Q: What does r2SCAN meta-GGA give for a Cs2Cu3ZrF12(0001) slab (space group R-3m, rhombohedral) (terminated by Cs over 3 F and, on the other side, terminated by 3 F over 3 Cu)?
A: The mean surface energy is 0.19 J/m², the empty surface states below conduction bottom is 0.29 eV and the mean tensile surface stress averaged over directions is 0.1 N/m.

Task: estimate the r2SCAN meta-GGA result for the (101) surface of AgCuIn2S4 (space group I-4) (ending in Ag over S and, on the other side, ending in S over In).
Answer: mean surface energy 0.47 J/m² and mean tensile surface stress averaged over directions -0.1 N/m

Task: estimate the r2SCAN+rVV10 result for a stannite Cu2HgSiTe4(101) slab (space group I-42m, tetragonal) (terminated by half a plane of Hg over Te).
Answer: mean surface energy 0.49 J/m² and mean tensile surface stress averaged over directions 0.0 N/m

Task: estimate the r2SCAN+rVV10 result for a La3Au3Sb4(110) slab (space group I-43d, cubic) (terminated by 2 Sb over LaAu and, on the other side, terminated by LaAu over Sb).
Answer: mean surface energy 1.19 J/m² and mean tensile surface stress averaged over directions 1.2 N/m